DFT results

When ordered Al0.125In0.375Ga0.5As (P3m1) is calculated with DFT-PBE, the energy of mixing from InGaAs2 and AlGaAs2 in the P3m1 structure is 0.403 meV/atom.